DFT results

1. HfZr₂Se₆ (space group C2/m), +0.8% uniaxial strain along [100]: PBE+D3(BJ) total energy per atom referenced to zero strain 0.494 meV/atom, longitudinal stress in uniaxial tension (+) or compression (−) 0.848 GPa
2. LaYRu₆Si₄ (space group Pmmm), -3% biaxial strain in the (010) plane, other dimensions held: PET-OMat-S (machine-learned potential) total energy per atom referenced to zero strain 40.33 meV/atom, average in-plane normal stress (+ tensile, − compressive) -14.12 GPa
3. Ga₂SeS, free-standing 2D crystal, +4.5% biaxial strain in its plane: PBEsol total energy per atom referenced to zero strain 32.04 meV/atom, average in-plane stress (tensile positive) 3.682 N/m
4. La₂ScAlO₆ (space group I4/m), +1% uniaxial strain along [100]: MACE-MPA-0 (machine-learned potential) total energy per atom referenced to zero strain 0.834 meV/atom, longitudinal stress in uniaxial tension (+) or compression (−) 2.181 GPa
5. TlAlF4 (space group P4/mmm), -1.5% uniaxial strain along [001]: PET-OMAD-S (machine-learned potential) total energy per atom referenced to zero strain 0.836 meV/atom, longitudinal stress in uniaxial tension (+) or compression (−) -1.248 GPa
6. Hf₂TiSe₃Te₃, free-standing 2D crystal, +1.5% biaxial strain in its plane: PBE total energy per atom referenced to zero strain 3.238 meV/atom, average in-plane stress (tensile positive) 0.879 N/m
7. naquite (FeSi), +1.6% biaxial strain in the (001) plane, other dimensions held: r²SCAN total energy per atom referenced to zero strain 9.335 meV/atom, average in-plane normal stress (+ tensile, − compressive) 8.562 GPa
8. zinc-blende SnSi, -4.5% biaxial strain in the (111) plane: PBEsol total energy per atom referenced to zero strain 52.47 meV/atom, average in-plane normal stress (+ tensile, − compressive) -7.159 GPa
9. SnSi₃CGe₃ (space group Cm), +1% uniaxial strain along [100]: PET-OMAD-S+D3(BJ) (machine-learned potential) total energy per atom referenced to zero strain 0.765 meV/atom, longitudinal stress in uniaxial tension (+) or compression (−) 1.282 GPa
10. rhombohedral BaTiO3 (space group R3m), -1.5% biaxial strain in the (0001) plane: PET-OMAD-S (machine-learned potential) total energy per atom referenced to zero strain 5.956 meV/atom, average in-plane normal stress (+ tensile, − compressive) -5.159 GPa
11. HfWTi₃C₅ (space group R3m), +1% uniaxial strain along [0001]: PET-OMAD-S (machine-learned potential) total energy per atom referenced to zero strain 1.060 meV/atom, longitudinal stress in uniaxial tension (+) or compression (−) 3.377 GPa
12. Mo₂Pt₄NiSi₅ (space group Pm), +2% uniaxial strain along [001], other dimensions held: PET-OMat-S (machine-learned potential) total energy per atom referenced to zero strain 5.050 meV/atom, longitudinal stress in uniaxial tension (+) or compression (−) 5.206 GPa
13. MgCdCo₄O₈ (space group F-43m), +1.5% biaxial strain in the (110) plane, other dimensions held: CHGNet 0.3.0 (machine-learned potential) total energy per atom referenced to zero strain 0.541 meV/atom, average in-plane normal stress (+ tensile, − compressive) -1.380 GPa
14. rhombohedral CsGeCl₃, +1.5% biaxial strain in the (0001) plane: PBE total energy per atom referenced to zero strain 0.498 meV/atom, average in-plane normal stress (+ tensile, − compressive) 0.211 GPa
15. TlGaSSe (space group P3m1), +0.75% biaxial strain in the (0001) plane: PET-OMAD-S+D3(BJ) (machine-learned potential) total energy per atom referenced to zero strain 0.689 meV/atom, average in-plane normal stress (+ tensile, − compressive) 0.628 GPa
16. KLaTi₂O₆ (space group P4/mmm), +2.4% shear strain between [100] and [001]: MACE-MPA-0 (machine-learned potential) total energy per atom referenced to zero strain 2.070 meV/atom, shear stress σ_s 2.272 GPa